1. trigonal SiO2 (space group P3_121, No. 152), α-quartz structure, (01-11)[2-1-10] shear, all other stress components relaxed: r2SCAN (remark: the indices depend on the axes' setting, which may be turned 180° about c from the usual one) separation of the silicon–oxygen neighbours most extended by the load when sheared to 35% strain 1.703 Å